Computed values

- scandium tantalum indium carbide (ScTaInC) (space group P$\bar{3}$m1, #164), ordered P3m1 structure with 0% unlike-atom pairs: DFT (PBE) volumetric mass density 8.573 g cm⁻³, average nearest-neighbor distance ⟨d$_{NN}$⟩ 2.444 Å